Computed values

Task: estimate the r2SCAN+rVV10 result for a freestanding Hf0.5Zr0.5O2 membrane with (111) faces and 5 cation layers, derived from the monoclinic P21/c polymorph (Hf/Zr alternating plane by plane, after adsorption of 3 NH3 per side per 49 Å² cell) (remark: not checked against measurements; sensitive to the arrangement of H; the k-mesh can miss a band edge).
Answer: ionization energy of the surface with the higher vacuum level 4.71 eV, ionisation energy on the lower-vacuum-level side 4.12 eV, electron affinity of the surface with the higher vacuum level 1.22 eV, electron affinity (EA) on the lower-vacuum-level side 0.62 eV and calculated band-gap energy (counting any surface states) 3.49 eV

Q: What does r2SCAN+rVV10 give for a free-standing (112) film of 7 cation layers cut from tetragonal (P42/nmc) ZrO2 (indexed on a 3.6 × 3.6 × 5.2 Å cell, bare) (remark: the same calculation in HSE06 missed its lab check; the k-mesh can miss a band edge)?
A: The ionization energy (IE) from the bulk VBM to the mean vacuum level of the two faces is 7.17 eV.